Cu grain-boundary diffusion in the (10-13)[1-210] symmetric tilt GB of HCP Ru / RPBE (remark: the same calculation in r2SCAN missed its lab check) / migration barrier of the pair of substitutional Cu and a vacancy on Ru sites (along [1-210]): 1.13 eV / migration barrier of the pair of substitutional Cu and a vacancy on Ru sites (along [30-3-2]): 2.79 eV